Calculated properties

formula	system	theory	remark	result
amorphous oxide of Ga and Zn in the atomic ratio 5:1	O atom (neighbours Ga at 1.86 Å (which has 4 O), Ga at 1.89 Å (4 O), Ga at 1.98 Å (4 O); 1.81 Å from the defect) at an O vacancy (charge +2; the missing O was bonded to 3 Ga; nearest metals Ga at 1.8 Å, Ga at 2.4 Å, Ga at 2.6 Å, Ga at 2.9 Å and Ga at 3.3 Å), 1 eV broadening, energy scale calibrated to ZnO's measured peak	r2SCAN with a full core hole	not checked against measurements; a learned potential made the glass; includes a lasting rearrangement of the glass	peak cross-section of the O K-edge absorption (1st of 2 peaks) 1.31 Mb; peak cross-section of the O K-edge absorption (2nd of 2 peaks) 0.41 Mb
hydroxylated wurtzite ZnO(10-10), with 3.0 terminal OH, 3.0 bridging OH and 3.0 H2O per nm²	O atom (in CHO2; bonded to C; accepting 2 H bonds from O) of reacted HCOOH (split into CHO2 (on Zn) and H (on O)), coverage 0.75 per nm²	HSE06 ΔSCF on r2SCAN+rVV10 geometries	not checked against measurements; other products may be lower	core-level O 1s binding-energy shift (relative to O bonded to C in gaseous HCOOH) -2.24 eV
gas-phase ligand exchange between WOF4 and In(CH3)3 to form WO(CH3)F3 and In(CH3)2F	-	PBE0-D3(BJ)//ωB97X-D3(BJ)	not checked against measurements	transition-state enthalpy at 298 K (relative to the separated reactants, singlet path, step 2 of 2) 14.5 kJ/mol
thermal ALD of Ir on Ir(100) from Ir(acac)(CO)2, then B2H6	doses: 10 Pa for 2 s then 100 Pa for 10 s, with 5 s purges, acac: acetylacetonate	a mean-field microkinetic model on optB88-vdW//rev-vdW-DF2 (worse than guessing on published processes)	this model missed its lab check; the model has no sink for the precursor's carbon, so any that stays limits growth; saturation is unsure, as dense layers rebuild the surface; no growth of Ir, with solid B favoured; that may be false, as this functional puts deposition too far uphill	net Ir growth per cycle (200 °C) 0.00 atoms/nm²; net Ir growth per cycle (300 °C) 0.00 atoms/nm²; net Ir growth per cycle (400 °C) 0.00 atoms/nm²